| crystal | space group | case | functional | remark | result |
|---|---|---|---|---|---|
| Nb2Ti3C5 | C2/m | - | r²SCAN+D3(BJ)-ATM | - | formation enthalpy -0.95 eV/atom |
| Y6Ag4AlGa | I4/mmm | - | PBEsol | - | density of states within about 0.4 eV of the Fermi energy 0.763 states/eV per atom; arithmetic mean of the Voigt and Reuss shear moduli 33.66 GPa; Hill-averaged Young's modulus 87.62 GPa; highest zone-center phonon frequency of the computed cell 257.9 cm⁻¹; Y3Ag2Al–Y3Ag2Ga mixing energy (P4/mmm endmembers as reference) 3.077 meV per atom; Poisson's ratio (Voigt–Reuss–Hill average) 0.302 |
| Ga2Te3Se2 | C2/m | - | HSE06+D3(BJ) | - | me* 0.27 m0 |
| Ta2VO6 | P4_2/mnm | Bi_Ta defect, 1 out of 8 | r²SCAN0 | not the ground state | net spin magnetization integrated over the cell 10 Bohr magnetons; highest spin moment of any atom 2.384 Bohr magnetons |
| CuInAl4O8 | F-43m | neutral Al_In defect, 56-atom host supercell, chemical potentials taken from the elemental phases | SCAN+rVV10 | doubtful: it includes the strain energy of another functional's geometry | E_f -3.66 eV |
| Ti2ZnO (110) | Cmcm | 8.7 Å thin film | HSE12s | doubtful: it includes the strain energy of another functional's geometry | specific surface energy 1.77 J/m² |
| NbSn3S8 | P2/m | - | mTASK | - | density of states within about 0.4 eV of the Fermi energy 0.162 states/eV per atom |
| NaAlSi | P4/nmm | neutral Si_Al defect, 24-site supercell | r2SCAN | - | density of states within about 0.4 eV of the Fermi energy 0.117 states/eV per atom |
| SrPd4In | F-43m | - | r2SCAN | - | formation enthalpy -0.53 eV/atom |
| Mn2Fe2Co | R-3m | - | PBEsol+DMFT | - | largest long-lived d-shell local moment in the paramagnetic state 0.561 Bohr magnetons; largest unscreened (instantaneous) d-shell local moment 2.093 Bohr magnetons; m*/m_band 1.744 |
| Y3HfNi8 | R3m | neutral V_Y defect (next to 3 Hf, 12 Ni and 1 Y), 36-site supercell | r2SCAN | - | average outward relaxation of the first-neighbor shell around the defect -0.137 Å; maximum atomic displacement in the host lattice 0.785 Å |
| wurtzite-derived beryllium silicon nitride (010) | - | 11.5 Å thin film | PBEsol | - | ionization potential (IP) 6.39 eV |